DFT results

Within DFT (PBEsol), a (111) film of TaRh3 (about 11 Å thick, with Pd for the outermost Rh) is found to have a DOS near E$_{F}$ (about ±0.2 eV) of 0.768 states/eV per atom.

orthorhombic Al$_{13}$Mg$_{3}$ in Amm2 was studied in AM05 (remark: doubtful: the k-mesh, or the interpolation on it, may be too coarse), where its DOS near E$_{F}$ (about ±0.4 eV) equals 0.331 states/eV per atom.

Within optPBE-vdW, a (101)-oriented tetragonal CaPd$_{4}$Sn$_{2}$ surface in I4/mcm (t$_{film}$ = 14.5 Å) (remark: doubtful: it includes the strain energy of another functional's geometry) is found to have a surface energy γ of 1.11 J m⁻².

Within PET-OMAD-S (machine-learned potential), a Zn-on-Ag substitution (site 1 of 3) in tetragonal Ag$_{6}$As$_{2}$Sr in P4/mmm (1 out of 24) is found to have a substitution energy E$_{sub}$ of -0.23 eV.

orthorhombic O$_{8}$Ti$_{2}$VW in Cmmm was studied in HSE06 hybrid DFT (remark: not the ground state), where its calculated energy gap equals 0.00 eV.

A Fe-on-Ta substitution (site 2 of 2) in 4Hb-Se$_{2}$Ta in P6$_{3}$/mmc (1 out of 12) was studied in DFT-LDA, where its DOS near E$_{F}$ (about ±0.4 eV) equals 0.442 states/eV per atom.

FePd2Au in P4/mmm was studied in vdW-DF-cx, where its calculated energy gap equals 0.00 eV.

tetragonal BiGa$_{2}$Mg$_{5}$ in I4/mmm was studied in r2SCAN meta-GGA, where its ΔE$_{f}$ equals -0.06 eV atom⁻¹.